DFT results

[mTASK] VCoGe (F-43m): theoretical VBM–CBM gap = 1.25 eV
[hybrid DFT (HSE06)] Al₃GaZn₂O₈ (R-3m, No. 166), -1.2% (0001) biaxial strain: theoretical VBM–CBM gap = 5.63 eV
[hybrid DFT (HSE06)] BiMgNaO₄ (I-4, No. 82), P = 20 GPa: theoretical VBM–CBM gap = 2.03 eV
[r2SCAN+SOC] TaHf₂C₃ (I4/mmm, No. 139): theoretical VBM–CBM gap = 0.00 eV